DFT results

Formula	System	Theory	Remark	Result
bare (100)-oriented TiN surface	ordered monolayer of the alcohol C10H5F17O (R-OH → RO* + ½ H2, R = 1H,1H,2H,2H-perfluorodecyl)	BEEF-vdW on rev-vdW-DF2 geometries	this kind of calculation missed its lab check	grafting density σ with minimum energy per molecule (σ = 2.8, 3.2 or 3.74) 3.74 molecules/nm²
α-cristobalite SiO2(101) with 4.9 single silanols per nm²	band of the Si-O stretch of OH bonded to Si (mixed with the bend of OH bonded to Si; motion of the slab's own bonds; 5 modes per cell) at the reacting site before the step O-SiMe3* + Sn(NMe2)4 → O-Sn(NMe2)3* + SiMe3(NMe2) (earlier: SiMe3(NMe2) binds at O-H and loses NMe2 as HNMe2), 1.6 nm² cell	r²SCAN+rVV10	such values missed their lab check in r2SCAN+rVV10	minimum harmonic wavenumber among the band's modes 892 1/cm; harmonic wave number of the uppermost mode in the band 983 1/cm; ν̃_harm (E ⊥ surface) 917 1/cm; harmonic frequency ω as probed by a surface-parallel IR field 931 1/cm
gas-phase conversion of Ir(acac)(cod) to IrH(SiHCl2)(acac)(cod) via oxidative addition of SiH2Cl2	acac: acetylacetonate, cod: 1,5-cyclooctadiene	PW6B95-D3(BJ)//ωB97X-D3(BJ)	the same calculation in ωB97M-V missed its lab check on activation energies	singlet TS enthalpy relative to isolated reactants (T = 298 K) 0.3 kJ mol⁻¹
bare amorphous Al2O3	etch step *AlCl + HCl(g) → *AlCl-Cl + H (on 1 Cl) (HCl splitting its H-Cl bond; once the site has reacted with 1 HCl), at a site with one Al that starts bonded to O at 1.71, O at 1.79, O at 1.82 and Cl at 2.11 Å, 1.11 nm² cell	rev-vdW-DF2//r²SCAN+rVV10	not checked against measurements; one patch of a glass that a learned potential made; other bonds change too	reaction energy of the same dissociation, from separated reactants to the lowest product found (bonding may differ from the equation) -0.87 eV
amorphous InGaO_x (In/Ga = 1/2)	O atom (bonded to 1 In and 3 Ga; 2.51 Å from the defect) at an O vacancy (charge +2; the missing O was bonded to 2 In and 2 Ga; nearest metals In at 2.0 Å, Ga at 2.3 Å, Ga at 2.4 Å, In at 2.5 Å and In at 3.5 Å)	r2SCAN	such values missed their lab check; a learned potential made the glass	¹⁷O quadrupolar coupling constant C_Q -2.19 MHz; ηQ 0.71
diffusion of the interstitial C along the coincidence interface of Si-terminated NiSi2(111) with Ti-terminated TiN(111)	matched at 7:12 surface cells, rotated by 10.9°, TiN strained by -2.8% and -2.8%	PBEsol	the same calculation in r2SCAN missed its lab check; an idealized interface	activation energy for migration along [-101] 0.88 eV; activation energy for migration along [1-21] 0.88 eV; excess migration barrier over bulk for the easiest direction 0.38 eV; migration barrier in the easiest direction minus the bulk's, plus the segregation energy -1.86 eV
reaction CoCp(CO)2* → Co(cyclo[CCHCHCHCH])(CO)2* + H* on Co/Si-terminated CoSi(100) precovered with 6.4 Cl per nm²	1.56 nm² cell	harmonic transition-state theory on r²SCAN+rVV10//rev-vdW-DF2	the same calculation in rev-vdW-DF2 missed its lab check on clean surfaces' barriers; the energy of spin polarization is rev-vdW-DF2's; any barrier to entering the layer is left out; the slab's lower magnetic state isn't used; may be too fast, as any rise to the separated fragments isn't counted	log₁₀ of the reaction probability per gas-surface collision at 300 °C, without blocking by the layer 0.0
transition state in the aqueous oxidation of the Si-H bond of Si(SiH3)3-H (a cluster model of silicon) by H2O2	6 further explicit waters, etchant at 1 mol/L, one-step oxidation; at this point: Si-O forms, H-O forms, Si-H breaks and O-O breaks	B3LYP-D4/C-PCM	-	d(Si–H) for the bond to the leaving group 1.548 Å; absolute value of the imaginary frequency 561 1/cm; incipient Si–O bond length 1.875 Å; bond angle between the attacking and departing groups 62 °
interstitial H near the interface of amorphous Al2O3 on bixbyite In2O3(001)	0.4 Å into the amorphous Al2O3 from interface 2, bonded to 1 O at charge +1, bonded to 1 In at charge -1	HSE06	one site in one model; shallow levels aren't counted	stable charge state across the band gap of bixbyite In2O3 1 e
MoSi2	step along [1-10] on the (110) surface, C11b structure, unreconstructed, one layer high, from the vicinal (3 3 -2) surface with terraces 11.7 Å wide, second lowest-energy edge termination in PBEsol at midway chemical potentials, whose least coordinated atom is Si with 5 neighbours, stoichiometric	LDA on rescaled PBEsol geometries	such dipoles came out smaller than the few measured ones	dipole moment per step-edge period μ_step (positive for a work function decrease) -0.230 D
interstitial carbon near the interface of nitridated SiO2 on 4H-polytype SiC(11-20)	0.9 Å into the 4H-SiC from interface 2, bonded to 1 C + 2 Si at charge +2, bonded to 4 Si at charge -2	HSE06	one site in one model; the defect moves or rebonds away from this site	total spin moment in charge state +1 1 μ_B; distance from the C atom to its nearest bonded neighbor, Si, in the +1 charge state 1.845 Å; q_IAO(C), charge state +1 -1.05 e; largest atomic Hirshfeld spin population, on N, charge state +1 0.47 μ_B
F-decorated O vacancy near the Al2O3 interface on the In-terminated InAs(001) surface	0.4 Å into the amorphous Al2O3 from interface 1, the upper cation-terminated (001) face of InAs against Al2O3	HSE06	one site in one model	total spin moment in charge state +1 0.00 μ_B; distance from the F atom to its nearest bonded neighbor, Al, in the +1 charge state 1.780 Å; q_IAO(F), charge state +1 -0.54 e
A-type La2O3	N-N pair (N_O–N_O), charge +3, spin 1/2, on the O site with 4 La at a mean 2.39 Å and the O site with 4 La at a mean 2.39 Å, about Ci symmetry, nucleus: O with 4 La at 2.37 to 2.45 Å, 2.86 Å from the atom with the most spin, mean of 2 alike	DD-PBE0 on HSE06 geometries	-	isotropic hyperfine interaction with the oxygen-17 nucleus -2.96 MHz; axial component of the ¹⁷O hyperfine tensor, (A∥ − A_iso)/2 -1.85 MHz; ¹⁷O quadrupole coupling constant -0.53 MHz; spin-up minus spin-down electron count in the atom's Voronoi cell 0.012 electrons
aqueous OH⁻ etching of the Si-O bond of Si(OH)2F-OH	3 further explicit waters, etchant at 1 mol/L, associative path	ωB97M-V/C-PCM//B3LYP-D4	this method missed its lab check	Δ‡G at 25 °C (greatest increase from the reactants or any preceding local minimum) 48.5 kJ mol⁻¹; common logarithm of the transition-state theory (TST) rate per bond per second in 1 molar etchant at 25 °C 4.3
a bilayer of H-MoSeTe (Te-Mo-Se from the bottom) on H-MoSeTe (Se-Mo-Te from the bottom) in AbA BcB stacking	sites lettered from the bottom, anions in capitals	rev-vdW-DF2	not checked against measurements; sensitive to the choice of valence shells	spacing of the atomic planes bounding the van der Waals gap 3.546 Å
amorphous 2:1:3 indium-gallium-zinc oxide	O atom (bonded to 2 In and 2 Zn; 3.36 Å from the defect) at an O vacancy holding one H (charge +1; as H on metal; the missing O was bonded to 1 Ga and 2 Zn; nearest metals Ga at 1.8 Å, Zn at 1.9 Å, Zn at 2.1 Å, Zn at 2.9 Å and Ga at 3.3 Å)	r2SCAN	such values missed their lab check; a learned potential made the glass	¹⁷O quadrupolar coupling constant C_Q 1.95 MHz; ηQ 0.56